Q: What does HSE06 hybrid DFT give for C on O's site next to interstitial H in beta-Ga2O3 (C2/m) (remark: the host may rearrange around C_O(+2))?
A: The binding energy (positive if they attract) (C_O(+2) + H_i(+1) → C_O–H_i(+3)) is 0.21 eV.

Q: What does HSE06 hybrid DFT give for a Mg-site vacancy next to a Li-on-Mg substitution in magnesium monoxide (MgO)?
A: The binding energy (positive if they attract) (Fermi level at mid-gap) is -0.92 eV, the binding energy (positive if they attract) (Fermi level at the conduction band's bottom) is -0.92 eV and the binding energy (positive if they attract) (between neutral defects) is 1.23 eV.

Task: estimate the PBE0 result for H in an interstitial position next to a F-on-O substitution in zinc monoxide (ZnO) (remark: F_O–H_i(+2) is lower with its parts further apart).
Answer: binding energy (positive if they attract) (F_O(+1) + H_i(+1) → F_O–H_i(+2)) -0.51 eV

Task: estimate the r2SCAN meta-GGA result for Cl on Te's site next to a vacancy of Te in ZnTe (F-43m) (remark: the host may rearrange around Cl_Te–v_Te(+1); v_Te can rearrange into a lower defect).
Answer: binding energy (positive if they attract) (Cl_Te(+1) + v_Te(0) → Cl_Te–v_Te(+1)) 0.49 eV

Task: estimate the HSE06 hybrid DFT result for H in an interstitial position next to an Al-on-Si substitution in 3C-carborundum (F-43m, #216).
Answer: binding energy (positive if they attract) (Fermi level at mid-gap) 1.20 eV and binding energy (positive if they attract) (Fermi level at the conduction band's bottom) 0.23 eV

Task: estimate the r2SCAN meta-GGA result for a Sn-on-Si substitution next to a Ga-on-Si substitution in low quartz (silicon(IV) oxide) (remark: the host may rearrange around Ga_Si–Sn_Si(+1)).
Answer: binding energy (positive if they attract) (Ga_Si(+1) + Sn_Si(0) → Ga_Si–Sn_Si(+1)) 0.04 eV

Task: estimate the r2SCAN meta-GGA result for a Zn-on-Ga substitution next to a Sn-on-Ga substitution in gallium mononitride (GaN).
Answer: binding energy (positive if they attract) (Sn_Ga(+1) + Zn_Ga(-1) → Sn_Ga–Zn_Ga(0)) 0.48 eV

Q: What does HSE06 hybrid DFT give for a P-site vacancy next to a S-on-P substitution in gallium monophosphide (GaP) (remark: S_P–v_P(-2) can rearrange into a lower defect; S_P–v_P can rearrange into a lower defect; v_P(-3) can rearrange into a lower defect; v_P can rearrange into a lower defect; a lower state of v_P(-3) may be missing)?
A: The binding energy (positive if they attract) (Fermi level at the conduction band's bottom) is 1.18 eV.